Calculated properties

Compound & Case & Functional & Remark & Fermi contact term for ⁶⁹Ga [MHz] & Ga-69 dipolar hyperfine constant A_dip (A∥ = A_iso + 2A_dip) [MHz] \\
\hline
GaN & Si–Mn defect pair (Si(Ga)–Mn(Ga)), charge +1, spin 2, about Cs symmetry, nucleus: Ga with 4 N at 1.94 to 1.98 Å, 3.19 Å from the atom with the most spin & PBEsol on HSE06 geometries & the isotropic part lacks core polarization & 14.6 & 0.78 \\